## non-crystalline InGaZnO4, O atom (neighbours Zn at 1.95 Å (which has 4 O), Ga at 1.95 Å (4 O), Zn at 1.97 Å (4 O), Ga at 2.03 Å (4 O); 2.38 Å from the defect) at an O vacancy holding one H (charge -1; as H on metal; the missing O was bonded to 2 Ga and 1 Zn; nearest metals Ga at 1.4 Å, Zn at 1.9 Å, Ga at 2.3 Å, Ga at 3.0 Å and Zn at 3.4 Å)
LAK ΔSCF on r²SCAN geometries results
remark: not checked against measurements; a learned potential made the glass; it may ionize in a larger cell; metals trap two of the electrons, and in HSE06 such forms are almost never as stable as charge +1; without the cell's charged background, about 0.2 eV higher per unit of positive charge
O 1s core-level binding energy shift relative to the O average in the defect-free film: 0.11 eV

## monoclinic HfO2(001) sandwiched between Ti3AlC(001) electrodes, O atom (bonded to 1 Si at 1.67 Å and 2 Hf at 2.13 to 2.24 Å; bonded to the added Si; 4.4 Å into the monoclinic HfO2(001) from the electrode's outer plane) at Si on Hf's site (2.9 Å into the monoclinic HfO2(001) from the electrode's outer plane) in a stack
LAK ΔSCF on r²SCAN geometries results
remark: atoms' shifts narrowly missed their lab check; one small model of the interface; the stack's own moments are left out; the shift's zero is unsure by a few tenths of an eV
ΔBE(O 1s) vs. the defect-free m-HfO2(001) mean at 3–5.5 Å from the metal: 0.97 eV

## a-GaZnO (Ga:Zn = 5:1), O atom (neighbours Ga at 1.80 Å (which has 4 O), Ga at 1.84 Å (3 O); 3.79 Å from the defect) at an O vacancy holding one H (charge -1; as H on metal; the missing O was bonded to 3 Ga; nearest metals Ga at 1.9 Å, Ga at 2.0 Å, Ga at 2.5 Å, Ga at 2.9 Å and Zn at 3.0 Å)
r²SCAN ΔSCF results
remark: not checked against measurements; a learned potential made the glass; metals trap two of the electrons; includes a lasting rearrangement of the glass; without the cell's charged background, about 0.2 eV higher per unit of positive charge
O 1s core-level binding energy shift relative to the O average in the defect-free film: -1.60 eV

## a-InGaO (In:Ga = 3:1), O atom (neighbours Ga at 1.85 Å (which has 5 O), In at 2.05 Å (5 O), In at 2.12 Å (5 O); 2.39 Å from the defect) at an O vacancy (charge +2; the missing O was bonded to 3 In and 1 Ga; nearest metals In at 2.2 Å, Ga at 2.2 Å, In at 2.3 Å, In at 2.5 Å and In at 3.3 Å)
r²SCAN ΔSCF results
remark: not checked against measurements; a learned potential made the glass; the structure isn't a minimum in HSE06; without the cell's charged background, about 0.2 eV higher per unit of positive charge
O 1s core-level binding energy shift relative to the O average in the defect-free film: 0.48 eV

## HfO2 on SiO2/Si(001), O atom (bonded to 4 Hf at 2.06 to 2.56 Å; 1.1 Å from the defect's centre; 1.9 Å into the amorphous HfO2 from the SiO2/HfO2 interface nearest the channel's upper face) at an O vacancy (charge +2; 1.6 Å into the amorphous HfO2 from the SiO2/HfO2 interface nearest the channel's upper face) in a stack
r²SCAN ΔSCF on HSE06 geometries results
remark: atoms' shifts narrowly missed their lab check; one small model of the interface; includes a wider rearrangement of the stack; atoms move off their sites; the defect has rebonded away from its first site; a final state kept from drawing electrons into an empty level; includes this model's interface dipole
O 1s XPS peak shift on the binding-energy scale, measured from the mean position inside the defect-free amorphous SiO2 covering the top of the channel: -1.05 eV

## a-InZnO (In:Zn = 1:3), O atom (neighbours Zn at 1.99 Å (which has 5 O), Zn at 2.01 Å (4 O), Zn at 2.07 Å (4 O), In at 2.09 Å (6 O); 2.42 Å from the defect) at interstitial H (charge -1; as H on metal; nearest metals Zn at 1.6 Å, In at 1.9 Å, Zn at 2.7 Å, Zn at 3.0 Å and Zn at 3.1 Å)
LAK ΔSCF on r²SCAN geometries results
remark: not checked against measurements; a learned potential made the glass; usually not the lowest form at this charge; without the cell's charged background, about 0.2 eV higher per unit of positive charge
O 1s core-level binding energy shift relative to the O average in the defect-free film: -0.74 eV

## monoclinic HfO2(001) on amorphous SiO2, O atom (bonded to 1 Si at 1.58 Å and 1 Hf at 2.01 Å with an angle of 117°; 3.4 Å from the defect's centre; 0.3 Å into the amorphous SiO2 from the interface) at an O vacancy with 2 Al in place of 2 Hf beside it (charge +2; 1.2 Å into the monoclinic HfO2 from the interface) in a stack
PBEsol ΔSCF on HSE06 geometries results
remark: atoms' shifts narrowly missed their lab check; one small model of the interface; atoms move off their sites; includes this model's interface dipole
shift in the oxygen 1s binding energy from its average in the interior of the monoclinic HfO2 in the structure without the defect: 0.53 eV
frozen-orbital (initial-state) contribution to the O 1s BE shift relative to the mean line of the defect-free monoclinic HfO2 interior: -0.32 eV
final-state contribution to the O 1s core-level shift relative to the average line inside defect-free monoclinic HfO2: 0.85 eV

## a-InGaO (In:Ga = 1:1), hydroxyl's O at interstitial H (charge -1; with two electrons trapped on metals)
LAK ΔSCF on r²SCAN geometries results
remark: a learned potential made the glass; without the cell's charged background, about 0.2 eV higher per unit of positive charge; some sites may ionize in a larger cell; some sites aren't minima in HSE06; most sites include a lasting rearrangement of the glass; most sites are probably less stable than at charge +1
relative O 1s binding energy (O mean in the defect-free film set to zero), mean across the 7 sites with 1 In + 1 Ga coordination: 1.00 eV

## amorphous HfO2 surface with OH at an areal density of 6.7 nm⁻², O atom (in C4H10O3P; bonded to P; accepting 2 H bonds from O) of reacted BuPO3H2 (split into C4H10O3P (on Hf) and H (on O)), coverage 0.42 per nm²
PBEsol ΔSCF on r²SCAN+rVV10 geometries results
remark: not checked against measurements; one small patch, and a learned potential made the glass; other products may be lower
core-level O 1s binding-energy shift (relative to O bonded to P in gaseous BuPO3H2): -1.28 eV

## amorphous In-Ga-Zn oxide (In:Ga:Zn = 2:1:3), O atom (neighbours Zn at 1.83 Å (which has 3 O), Zn at 1.96 Å (4 O), Zn at 2.02 Å (4 O), In at 2.40 Å (6 O); 2.82 Å from the defect) at an O vacancy (charge +2; the missing O was bonded to 1 Ga and 3 Zn; nearest metals Zn at 2.2 Å, Ga at 2.2 Å, Zn at 2.2 Å, Zn at 2.6 Å and Ga at 3.2 Å)
r²SCAN ΔSCF results
remark: not checked against measurements; a learned potential made the glass; includes a lasting rearrangement of the glass; without the cell's charged background, about 0.2 eV higher per unit of positive charge
O 1s core-level binding energy shift relative to the O average in the defect-free film: 0.64 eV

## amorphous InGaZnO_x (In/Ga/Zn molar ratio 3/2/1), O atom (neighbours Ga at 1.95 Å (which has 4 O), Zn at 2.04 Å (4 O), In at 2.20 Å (5 O), In at 2.29 Å (7 O); 2.91 Å from the defect) at an O vacancy holding one H (charge -1; as H on metal; the missing O was bonded to 1 In, 1 Ga and 2 Zn; nearest metals Ga at 1.8 Å, Zn at 1.8 Å, In at 2.4 Å, Zn at 2.4 Å and Ga at 2.6 Å)
HSE06 ΔSCF on r²SCAN geometries results
remark: not checked against measurements; a learned potential made the glass; it may ionize in a larger cell; metals trap two of the electrons, and in HSE06 such forms are almost never as stable as charge +1; without the cell's charged background, about 0.2 eV higher per unit of positive charge
O 1s core-level binding energy shift relative to the O average in the defect-free film: 0.07 eV

## amorphous Al2O3 film on amorphous In3GaZn2O8, O atom (bonded to 2 Al at 1.74 to 1.78 Å with an angle of 121°; 2.4 Å from the defect's centre; 0.4 Å into the amorphous In3GaZn2O8 from the interface) at C on O's site with added H (charge +5; 0.7 Å into the amorphous In3GaZn2O8 from the interface) in a stack
PBEsol ΔSCF on HSE06 geometries results
remark: atoms' shifts narrowly missed their lab check; one small model of the interface; includes a wider rearrangement of the stack; an unsure alignment; atoms move off their sites
O 1s binding energy shift relative to the average inside the defect-free amorphous In3GaZn2O8: 0.02 eV
initial-state O 1s CLS vs. the mean line of the defect-free a-In3GaZn2O8 interior: -1.00 eV
ΔBE(O 1s), final-state component, w.r.t. avg. BE inside defect-free a-In3GaZn2O8: 1.02 eV